DFT results

## Li₅AgCl₆ in C2/m, no. 12, ε_biax = -1% in the (010) plane
DFT (LDA) results
a-axis length: 18.45 Å
b: 3.593 Å
lattice parameter c: 6.143 Å
ρ_calc: 3.072 g cm⁻³
mean NN distance: 2.484 Å
shortest bond length from Cl to its first coordination sphere: 2.456 Å

## Fe₃PtCo₄ in P4/mmm, no. 123
EAM (force field) results
bulk modulus: 216 GPa